First-principles data

1. LiScNiSi in No. 216, +2.4% (001) biaxial strain: BLYP (remark: doubtful: the differences between the cells may be largely numerical noise or rounding; without LO-TO splitting) highest Γ-point phonon frequency 430 cm⁻¹
2. MgNb2Ni3 in No. 123, (001) in-plane biaxial strain of +1.6%, no out-of-plane cell relaxation: HSE06 (remark: without LO-TO splitting) highest Γ-point phonon frequency 263 cm⁻¹
3. Al5AsSb4 in No. 44, at a pressure of 2 GPa: r2SCAN (remark: without LO-TO splitting) highest Γ-point phonon frequency 355 cm⁻¹
4. SnSi3 in Imm2, -0.8% uniaxial strain along [001]: GFN1-xTB (tight binding) (remark: without LO-TO splitting) highest Γ-point phonon frequency 462 cm⁻¹
5. Zr3AlC in No. 221: PBEsol (remark: without LO-TO splitting) highest Γ-point phonon frequency 609 cm⁻¹
6. LaH2I in R-3m: HSE06+D3(BJ) (remark: without LO-TO splitting) highest Γ-point phonon frequency 1098 cm⁻¹
7. La4As in No. 221: PBEsol (remark: without LO-TO splitting) highest Γ-point phonon frequency 214 cm⁻¹
8. PtCu2Ga in No. 123: PBEsol (remark: doubtful: differences from other cells or methods may come from unequal k-meshes, smearings or other settings; without LO-TO splitting) highest Γ-point phonon frequency 226 cm⁻¹